{"compound": "HfPd6Al", "space_group": "P4/mmm, no. 123", "system": "Ni_Pd (next to 4 Hf and 8 Pd), on 1 of 24 sublattice sites", "method": "BEEF-vdW", "remark": "doubtful: it includes the strain energy of another functional's geometry", "energy of substitution [eV]": 0.5}